Computed values

Calculations on the band of the symmetric Si-O stretch of O bonded to Ga and Si (mixed with the Ga-O stretch of O bonded to Ga and Si; one mode per cell) at the reacting site after the step O-H* + O-SiH2(NHtBu)* → (O)2SiH2* + tBuNH2 (earlier: SiH2(NHtBu)2 binds at O-H and loses NHtBu as tBuNH2) on amorphous InGaZnO4 slab bearing 6.9 OH per square nanometer of surface (1.2 nm² cell) with DFT (PBEsol) (remark: one small patch, and a learned potential made the glass; the product may have lower forms) yield an average interatomic distance in the bonds that stretch of 1.639 angstrom. With r2SCAN on r2SCAN+rVV10 geometries, we obtain for the adsorbed product of the step OMe* → H2C=O* + H* (earlier: OMe is adsorbed alone) on bare Ta(110) (coverage 0.81 per nm²) (remark: the product may have lower forms) a WF after adsorption of 4.59 eV. With rev-vdW-DF2, we obtain for the band of the antisymmetric N-H stretch of hydrogen-bonded NH2 bonded to Hf and Si (one mode per cell) at the reacting site after the step N-H* + HfCl4 → N-HfCl3* + HCl on (0001) face of beta-Si3N4 carrying 6.0 NH2 sites and 6.0 NH sites per nm² (1.5 nm² cell) (remark: the product may have lower forms) an average interatomic distance in the bonds that stretch of 1.029 angstrom. With r2SCAN meta-GGA, we obtain for an In atom (bonded to 6 O; 3.59 Å from the defect) at an O vacancy holding one H (charge -1; as H on metal; the missing O was bonded to 4 In; nearest metals In at 1.9 Å, In at 2.2 Å, In at 2.4 Å, In at 2.4 Å and In at 3.4 Å) in In2O3 with an amorphous structure (remark: such values missed their lab check, which had only other elements; a learned potential made the glass; it may ionize in a larger cell; metals trap two of the electrons, and in HSE06 such forms are almost never as stable as charge +1; includes a lasting rearrangement of the glass) a quadrupole coupling constant C_Q of ¹¹⁵In of 115 MHz and an electric field gradient asymmetry parameter of 0.88. Calculations on sodium interstitial migration in tetragonal ditungsten nitride (W2N) [I41/amd] with r2SCAN meta-GGA yield a Bader charge on Na in the most stable configuration of 0.71 e, a μ(Na) in the lowest-energy state of 0 Bohr magnetons, a defect relaxation volume in the ground state of 19.0 Å^3, a shortest Na–W interatomic distance in the most stable configuration of 2.20 angstrom and a shortest Na–N interatomic distance in the most stable configuration of 2.20 angstrom. With r2SCAN+rVV10, we obtain for a surface Ge atom (bonded to H and 3 Ge; 0.4 Å below the adsorbate-free surface's top heavy atom) beside the adsorbed product of the step H2S → SH* + H* (H2S dissociates at a bond to H) on bare Ge(100), with buckled dimers (p(2×2)) (coverage 0.78 per nm²) (remark: the product may have lower forms) a bond length d(Ge-H) of 1.54 angstrom, a smallest bonded Ge–Ge distance of 2.46 angstrom and a longest Ge–Ge bond length of 2.51 angstrom. With rev-vdW-DF2, we obtain for the band of the Hf-H stretch of HfH bonded to four O (one mode per cell) at the reacting site after the step O-Hf(OMe)3* → O-HfH(OMe)2* + H2C=O (earlier: Hf(OMe)4 monomer binds at O-H and loses OMe as MeOH) on α-cristobalite SiO2(101) slab bearing 4.9 single silanols (≡Si-OH) per square nanometer of surface (1.6 nm² cell) (remark: the product may have lower forms) an average interatomic distance in the bonds that stretch of 1.848 angstrom. Calculations on a fluorine–yttrium defect pair (F_O–Y_Zr) in monoclinic zirconium(IV) oxide (in its lowest form at each charge) with HSEsol (remark: the supercell may bias an open shell's anisotropy; unreliable, as a carrier is only weakly bound; not checked against measurements) yield a min eig(P_ij), elastic dipole tensor, q = -1, E_F − E_VBM = 0 (positive for expansion) of 8.4 eV, a second-largest principal value of the elastic dipole tensor P_ij at q = -1 with the Fermi level at the valence band edge (positive sign for expansion) of 9.2 eV and a maximum principal elastic dipole, charge -1, E_F − E_VBM = 0 (positive for expansion) of 14.3 eV. Calculations on the reaction Rh(EtCp)(chd)* → Rh(chd)* + (EtCp)* on Rh(111) precovered with 7.6 O per nm² (1.57 nm² cell, chd: 1,3-cyclohexadiene) with harmonic transition-state theory on r2SCAN+rVV10//rev-vdW-DF2 (remark: the same calculation in rev-vdW-DF2 missed its lab check on clean surfaces' barriers; the energy of spin polarization is rev-vdW-DF2's; the layer rearranges into a lower form than its reference; includes a transfer of charge that depends on the cell, and is probably overstated; the layer has a lower arrangement that the search missed; counts from the reactant's rearranged layer; the top may be too high, as its layer is in a higher form than the reactant's; the search may have missed a lower arrangement of the layer; DFT didn't follow the whole path; the slab's lower magnetic state isn't used; may be too fast, as any rise to the separated fragments isn't counted) yield a log10 k_fwd (s⁻¹) at 200 °C of -0.8, a log10 k_fwd (s⁻¹) at 300 °C of 1.4 and a log10 k_fwd (s⁻¹) at 400 °C of 2.9. Calculations on a zirconium atom occupying a nickel lattice site (Zr_Ni) in cubic trinickel silicide (Ni3Si) [Pm-3m] (rich limits set by the pure elements or spontaneous vacancies, ignoring other compounds) with optB86b-vdW on r2SCAN geometries (remark: not checked against measurements) yield a dissolution energy of Zr from bulk Zr (Ni-rich) of 0.82 eV and a dissolution energy of Zr from bulk Zr (Si-rich) of 0.21 eV. With HSE06 at r2SCAN's lattice, we obtain for Si on Ga's site next to Si on Ga's site in zinc-blende GaP [F-43m] (charge 0, Cs symmetry) (remark: the structure may be metastable in r2SCAN) an average Si–P bond length over 3 neighbors, defect's Si with the shorter nearest-P distance, 64-site supercell, single k-point of 2.259 angstrom and a mean silicon–phosphorus neighbour distance (3 neighbours), defect's Si lying farther from its nearest P, 64-site cell, single-k-point sampling of 2.273 angstrom. With r2SCAN+rVV10 on rev-vdW-DF2 geometries, we obtain for an ordered monolayer of the thiol C12H10S (R-SH → RS* + ½ H2, R = biphenyl-4-yl) on bare Al(111) (4.15 molecules per nm², 2 per cell) (remark: not checked against measurements; a thicker slab binds a little more weakly) a ΔE_rxn per molecule (vs uncoated surface + gas, negative if favourable) of -1.75 eV. With HSE06 on r2SCAN geometries, we obtain for an O atom (bonded to 4 In; 3.25 Å from the defect) at interstitial H (charge +1; as a hydroxyl; nearest metals Zn at 2.4 Å, In at 2.6 Å, Zn at 2.8 Å, In at 2.9 Å and In at 2.9 Å) in a-In-Zn-O (cation ratio In:Zn = 2:1) (remark: such values missed their lab check; a learned potential made the glass) a ¹⁷O C_Q of -2.07 MHz. Calculations on cleavage along a (100) plane doped with Ti at Mo sites in cubic molybdenum (Mo) [Im-3m] (2.52 Ti per nm² or 1 per 4 primitive cells of the plane, neutral cell, cut between atomic planes 1.58 Å apart) with r2SCAN meta-GGA (remark: not checked against measurements; r2SCAN probably overstates the clean faces' magnetism) yield a relaxed work of separation W_sep (both surfaces combined) of 6.78 J/m^2. Calculations on a hydrogen–hydrogen defect pair (H_i–H_i) in romarchite (tin(II) oxide) (charge +2, C1 symmetry) with PBEsol at r2SCAN's lattice (remark: the structure may be metastable in r2SCAN) yield a minimum H-O bond distance at the defect site of 0.998 angstrom and a 2nd shortest H–O bond length at the defect of 1.003 angstrom. Calculations on a manganese atom occupying a titanium lattice site (Mn_Ti) in tetragonal strontium titanium trioxide [I4/mcm] (net spin 4 μB at charge -1 and 5 μB at charge -2) with DD-r2SCAN (remark: depends on the cell's size; may include a distortion of the host itself; such values missed their lab check) yield a vertical absorption energy for exciting an electron from the defect at charge -2 to the conduction band of 2.15 eV and a vertical emission energy for radiative hole capture at charge state -2 of 1.60 eV.